Q: What does PBEsol give for a lone chromium adatom on otherwise adsorbate-free β-Si₃N₄(0001) (remark: the same calculation in r2SCAN+rVV10 missed its lab check on metal adatoms; the adatom is metastable, as it's lower once it enters or rearranges the surface; it lies within the top layers, so is no ordinary adatom; functionals disagree on its spin; the surface is metastable, as it has a lower form)?
A: The adsorption energy from the free atom (negative if bound) is -4.418 eV.

Task: estimate the RPBE result for a single Nb adatom on Ru(10-10) (remark: the same calculation in r2SCAN+rVV10 missed its lab check on metal adatoms; the program warned about an electronic state; the slab's magnetism may be an artefact).
Answer: adsorption energy from the free atom (negative if bound) -6.603 eV

Q: What does r2SCAN+rVV10 give for an individual copper atom adsorbed on the (111) surface of silver under an equibiaxial compressive strain of 3% (remark: this method missed its lab check on metal adatoms)?
A: The adsorption energy from the free atom (negative if bound) is -2.611 eV.

Task: estimate the rev-vdW-DF2 result for an adsorbed Cu monomer on Ge(100)-(2×1) with one H at each end of every surface dimer (remark: the same calculation in r2SCAN+rVV10 missed its lab check on metal adatoms; the adatom is metastable, as it's lower once it enters or rearranges the surface).
Answer: adsorption energy from the free atom (negative if bound) -1.975 eV

Task: estimate the HSE06+D3(BJ)//r2SCAN+rVV10 result for a single Au adatom on bare wurtzite ZnO(10-10) (remark: the same calculation in r2SCAN+rVV10 missed its lab check on metal adatoms).
Answer: adsorption energy from the free atom (negative if bound) -1.414 eV

Task: estimate the PBEsol result for an adsorbed Na monomer on Si(100)-(2×1) with one H at each end of every surface dimer (remark: the same calculation in r2SCAN+rVV10 missed its lab check on metal adatoms).
Answer: adsorption energy from the free atom (negative if bound) -1.176 eV

Q: What does RPBE give for a N adatom on Zr(0001) (remark: not checked against measurements; the adatom is metastable, as it's lower once it enters or rearranges the surface; the program warned about an electronic state; the slab's magnetism may be an artefact)?
A: The adsorption energy from the free atom (negative if bound) is -7.751 eV.

Q: What does PBEsol give for Ni/ML-WS₂ (single adatom) at 3% biaxial tension (remark: the same calculation in r2SCAN+rVV10 missed its lab check on metal adatoms)?
A: The adsorption energy from the free atom (negative if bound) is -3.904 eV.

Task: estimate the RPBE result for an In adatom on Os(0001) (remark: the same calculation in r2SCAN+rVV10 missed its lab check on metal adatoms).
Answer: adsorption energy from the free atom (negative if bound) -2.700 eV

Task: estimate the r2SCAN+rVV10 result for a Re adatom on Ta(110) (remark: this method missed its lab check on metal adatoms).
Answer: adsorption energy from the free atom (negative if bound) -7.033 eV

Q: What does PBEsol give for an isolated Pt adatom on a 1T-SnS₂ monolayer (remark: the same calculation in r2SCAN+rVV10 missed its lab check on metal adatoms)?
A: The adsorption energy from the free atom (negative if bound) is -5.592 eV.

Task: estimate the rev-vdW-DF2 result for a single Ga adatom on TiN(111) with 1 ML of O occupying the sites of the next N layer (remark: the same calculation in r2SCAN+rVV10 missed its lab check on metal adatoms; an idealized termination).
Answer: adsorption energy from the free atom (negative if bound) -2.786 eV